Simulation summary

According to TPSS, Mn2FePd (P4/mmm, #123) (remark: doubtful: it includes the strain energy of another functional's geometry) has a formation energy of 0.0 eV/atom.

At the GW (G0W0 from PBE) level, ScBN2 (R3m, #160) shows a theoretical band-gap energy of 3.5 eV.